Simulation summary

With r2SCAN+rVV10, we obtain for Cs2TlBiCl6 (P21/c) a magnetic moment per atom of 0.00 μ_B/atom.

With r2SCAN, we obtain for Li2Mn2GaTe5 (C2) a magnetic moment per atom of 0.90 μ_B/atom.

Calculations on Ti5CuP2 (C2) with r2SCAN (remark: the magnetic order is undecided) yield a magnetic moment per atom of 0.10 μ_B/atom.

With r2SCAN+rVV10, we obtain for Cs3Sn2Br7 (I4/mmm) a magnetic moment per atom of 0.00 μ_B/atom.

With r2SCAN, we obtain for TiNiSi (R3m) a magnetic moment per atom of 0.00 μ_B/atom.

With r2SCAN, we obtain for LaScSe3 (Pnma) a magnetic moment per atom of 0.00 μ_B/atom.

Calculations on EuIrGa2 (Cmcm) with r2SCAN yield a magnetic moment per atom of 1.74 μ_B/atom.

With r2SCAN, we obtain for V2IrB2 (P4/mbm) a magnetic moment per atom of 0.13 μ_B/atom.

Calculations on PaPtSi (P-6m2) with PBE yield a magnetic moment per atom of 0.00 μ_B/atom.

Calculations on LiTlPdF6 (P-31c) with r2SCAN yield a magnetic moment per atom of 0.00 μ_B/atom.

Calculations on Y2Fe3Ga3Se12 (P63) with r2SCAN (remark: the magnetic order is undecided) yield a magnetic moment per atom of 0.25 μ_B/atom.

With r2SCAN, we obtain for ScTaC2 (P63/mmc) a magnetic moment per atom of 0.00 μ_B/atom.